Computed values

Compound & Symmetry & Case & Method & Remark & Result \\
\hline
In2TeSe4 & I4/m & Ti on Te's site & the study of a defect (r2SCAN+rVV10, against HSE06's band edges) & - & defect formation energy E$_{f}$ (E$_{F}$ at midgap, most favorable chemical potentials) 2.61 eV \\
C$_{2}$GdKO$_{6}$ & Pmc2$_{1}$ & - & r2SCAN & the magnetic order is undecided & net spin moment 0.70 μ_B/atom \\
Hf6Fe16Si7 & Fm-3m & - & r2SCAN & - & largest atom-resolved magnetic moment 2.41 Bohr magnetons; magnetization 0.00 T; abs(P(E$_{F}$)) 0.00 %; energetic preference for ferromagnetism over the lowest-lying alternative ordering -18 meV per magnetic atom \\
CoSn3 & Cmce & - & r2SCAN & - & cell volume per atom 21.1 Å³ per atom \\
AlCuEr$_{2}$ & P4/mmm & (102) face & r2SCAN+rVV10 & - & specific surface energy 1.36 J m⁻² \\
Ca$_{2}$CuPd$_{3}$ & R$\bar{3}$m & (01$\bar{1}$5) face & r2SCAN+rVV10 & - & specific surface energy 1.39 J m⁻² \\
Co$_{6}$FeMn$_{5}$ & Cmmm & - & r2SCAN & - & density 8.27 g cm⁻³; energy relative to competing phases 59 meV per atom; cohesive energy E$_{c}$ 4.22 eV/atom; density of states at the Fermi energy 0.70 per eV per atom \\
CoNi$_{2}$O$_{8}$P$_{2}$ & P2$_{1}$ & - & r2SCAN+U & - & largest atom-resolved magnetic moment 2.60 Bohr magnetons; magnetization 0.00 T; energetic preference for ferromagnetism over the lowest-lying alternative ordering -6 meV per magnetic atom \\